DFT results

1. BMn₂O₄ (P2₁/c, no. 14): r2SCAN+U density 4.25 g/cm³, energy relative to competing phases -9 meV/atom
2. ordered LaGa₀.₅Al₀.₅O₃ (P2₁/c, no. 14): r2SCAN atomic volume 11.3 Å3/atom
3. KLiZnTe2 (I-4m2), start: HSE06: GW (G₀W₀@HSE06) calculated band-gap energy 3.07 eV
4. Ca2ZnAs2 (Cmc21): HSE06 E_form -1.09 eV per atom